- Cu2HgGeS2Se2 (Fmm2): SevenNet-0 (machine-learned potential) lowest q = 0 optical phonon frequency ν_opt (minus sign if imaginary) 33.85 1/cm
- TiNbRh6Pb4 (Cmmm): vdW-DF3-opt2 (remark: doubtful: it includes the strain energy of another functional's geometry) E_form -0.14 eV atom⁻¹
- FeMnO3 (P21/m), at 12 GPa: DFT (PBEsol) magnetic moment 1.40 Bohr magnetons per atom
- tungsten diselenide (P-6m2), P = 1.5 GPa: r2SCAN+rVV10 CBM effective mass 0.49 m_e
- K3NbSe2Te2 (Fmm2): hybrid DFT (HSE06) lattice parameter along the a axis 10.88 angstrom, length of lattice vector b 12.68 angstrom, unit-cell parameter c 8.613 angstrom, calculated density 3.485 g cm⁻³, mean nearest-neighbour distance 2.809 angstrom
- Co2Cu3NiAl6 (Pm), +4.5% strain along [001], no Poisson relaxation: DFT (PBEsol) average DOS within approximately ±0.4 eV of the Fermi level 0.404 states/eV per atom, elastic strain energy 19.72 meV per atom, longitudinal stress in uniaxial tension (+) or compression (−) 11.03 GPa
- Pb2ZnGe2O7 (P-421m), at 6 GPa: DFT (r2SCAN) strong-absorption onset (α = 10 μm⁻¹) 4.184 eV, R at 589 nm 12.96 %, refractive index n (λ = 589 nm) 2.125, imaginary part of the refractive index at 589 nm 0.000, refractive index n (λ = 193 nm) 2.066, imaginary part of the refractive index at 193 nm 1.186
- Ta6Pt7 (R-3m): PET-OMat-S (machine-learned potential) elastic stiffness coefficient c44 14.26 GPa, Poisson's ratio from the Hill-averaged bulk and shear moduli 0.392, polycrystalline P-wave velocity 4.081 km s⁻¹, vt (polycrystal) 1.723 km s⁻¹, Debye temperature from elastic wave velocities 226.0 K